Crystal & Symmetry & Case & Theory & Remark & Result \\
\hline
ordered Hf$_{0.2}$Zr$_{0.8}$Zn & P4/mmm & Ta replacing Hf, 1-in-4 replacement & r2SCAN+D3(BJ) & - & substitution energy E$_{sub}$ 0.92 eV \\
Mn4Fe3RuNi4Ga4 & P-43m & - & LDA & - & net magnetization 0.99 μB per atom \\
(10$\bar{1}$0)-oriented Nb$_2$CoNi$_3$ surface & P6$_3$/mmc & film 12.3 angstroms in thickness & r²SCAN & - & average DOS within approximately ±0.2 eV of the Fermi level 1.017 states/eV per atom; near-E$_F$ spin polarization -8.54 %; largest atomic spin magnetic moment 1.745 Bohr magnetons \\
AgZn$_4$In & F$\bar{4}$3m & Cd replacing Zn, 1-in-16 replacement & r2SCAN+D3(BJ) & doubtful & substitution energy E$_{sub}$ 0.19 eV \\
ordered RbMg$_{0.5}$Cd$_{0.5}$F$_3$ & P4/mmm & neutral vacant Rb site, periodic cell with 40 atoms & B3LYP & - & calculated max. energy gap near E$_F$ 6.198 eV; calculated occupied-unoccupied gap 0.000 eV; largest atomic spin magnetic moment 0.110 Bohr magnetons \\
K$_2$NaInAs$_2$ & C2/c & P replacing As, 1-in-8 replacement & evGW@r2SCAN & - & calculated max. energy gap near E$_F$ 1.229 eV; calculated occupied-unoccupied gap 1.229 eV \\
TiNbAl$_2$ & I$\bar{4}$m2 & Hg replacing Al (site 1 of 2), 1-in-18 replacement & WC & - & average DOS within approximately ±0.4 eV of the Fermi level 0.663 states/eV per atom \\
SnTe$_2$ & P6$_3$mc & S replacing Te (site 1 of 2), 1-in-16 replacement & LDA & - & average DOS within approximately ±0.4 eV of the Fermi level 0.530 states/eV per atom \\
(001)-oriented PdAu$_3$Sn$_6$ surface & P2$_1$/c & film 14.4 angstroms in thickness & HSE06 & - & average DOS within approximately ±0.2 eV of the Fermi level 0.354 states/eV per atom \\
ZrIrPt$_2$ & P4/mmm & Hf replacing Zr, 1-in-8 replacement & HSE06 & - & substitution energy E$_{sub}$ -0.13 eV \\
La$_2$Cr$_2$CSi$_2$ & I4/mmm & - & r²SCAN & - & lattice parameter along the a axis 4.015 angstrom; lattice parameter c 16.38 angstrom; ρ 5.660 g/cm³; mean nearest-neighbour (NN) spacing 2.293 angstrom; shortest nearest-neighbor distance 2.008 angstrom \\
(111)-oriented Ca$_6$Sn$_2$O surface & Fm$\bar{3}$m & film 16.9 angstroms in thickness & r²SCAN & - & surface energy σ 0.94 J m-2 \\